DFT (PBE) predicts that ordered Sn0.5Ge0.25Si0.25 (space group P3m1) (uniaxial strain ε = +1% along [0001]) has a lattice constant a of 4.278 Å, a lattice constant c of 7.315 Å, a density of 4.843 g/cm³, a mean distance to the nearest neighbour of 2.620 Å, a shortest distance from Ge to its first shell of neighbours of 2.567 Å and a longest distance from Ge to its first shell of neighbours of 2.708 Å.